DFT results

r²SCAN run on GaN (space group P63mc), wurtzite structure, under a constant hydrostatic tension of 2 GPa, in tension along [2-1-10], other stresses relaxed, stress and strain counted from the hydrostatic state finished: minimum Ga–N distance at maximum stress among atoms that are neighbors in the unstrained crystal = 1.94 Å, maximum Ga–N bond length at peak stress (bonds as defined in the unstrained crystal) = 2.18 Å
PBE0-D3(BJ) run on gaseous Ga(iPr-amd)3, iPr-amd: N,N'-diisopropylacetamidinato finished: d_min(Ga-N), central atom to ligand = 2.058 Å, maximum Ga-N distance between the central atom and its ligands = 2.103 Å, IAO charge on the central Ga = 0.86 e, atoms-in-molecules (AIM) charge of the central Ga atom = 1.84 e
ωB97X-D3(BJ) run on gaseous Ga(NMe2)3⁺, doublet, cation of: tris(dimethylamido)gallium finished: distance from the Ga centre to the nearest ligand N atom = 1.784 Å, longest center-to-ligand Ga–N distance = 1.993 Å, θ_min(N–Ga–N) = 110 degrees, largest angle subtended at Ga by two N atoms = 140 degrees